Computed values

alpha-quartz silicon dioxide, Zr_Si-Sn_Si, lowest-energy configuration for each charge state / DD-r2SCAN (remark: the pair may not be bound; not checked against measurements) / lowest principal value of the elastic dipole (positive if it expands the crystal) (charge 0) 4.1 eV / middle principal value of the elastic dipole (positive if it expands the crystal) (charge 0) 5.6 eV / highest principal value of the elastic dipole (positive if it expands the crystal) (charge 0) 14.3 eV
silicon, Te_Si-Ga_Si, lowest-energy configuration for each charge state / DD-r2SCAN / lowest principal value of the elastic dipole (positive if it expands the crystal) (charge +1, Fermi level at the valence band top) 9.3 eV / middle principal value of the elastic dipole (positive if it expands the crystal) (charge +1, Fermi level at the valence band top) 9.9 eV / highest principal value of the elastic dipole (positive if it expands the crystal) (charge +1, Fermi level at the valence band top) 9.9 eV
monoclinic hafnium dioxide in P21/c, Sc_Hf-Sc_Hf, lowest-energy configuration for each charge state / HSE06 (remark: not checked against measurements) / lowest principal value of the elastic dipole (positive if it expands the crystal) (charge 0) -4.6 eV / middle principal value of the elastic dipole (positive if it expands the crystal) (charge 0) -0.4 eV / highest principal value of the elastic dipole (positive if it expands the crystal) (charge 0) 4.6 eV
gallium(III) nitride, Mn_Ga-As_N, lowest-energy configuration for each charge state / HSE06 (remark: not checked against measurements) / lowest principal value of the elastic dipole (positive if it expands the crystal) (charge -1, Fermi level at the valence band top) 24.6 eV / middle principal value of the elastic dipole (positive if it expands the crystal) (charge -1, Fermi level at the valence band top) 25.6 eV / highest principal value of the elastic dipole (positive if it expands the crystal) (charge -1, Fermi level at the valence band top) 25.6 eV
3C-silicon carbide, V_Si-Sn_Si, in the lowest-lying minimum on its diffusion path / PBEsol (remark: not checked against measurements) / lowest principal value of the elastic dipole (positive if it expands the crystal) (charge +1, Fermi level at the valence band top) -17.1 eV / middle principal value of the elastic dipole (positive if it expands the crystal) (charge +1, Fermi level at the valence band top) -6.7 eV / highest principal value of the elastic dipole (positive if it expands the crystal) (charge +1, Fermi level at the valence band top) 13.7 eV
aluminum nitride, Ge_Al-Ca_Al, lowest-energy configuration for each charge state / HSE06 (remark: not checked against measurements) / lowest principal value of the elastic dipole (positive if it expands the crystal) (charge 0) 14.1 eV / middle principal value of the elastic dipole (positive if it expands the crystal) (charge 0) 17.7 eV / highest principal value of the elastic dipole (positive if it expands the crystal) (charge 0) 19.3 eV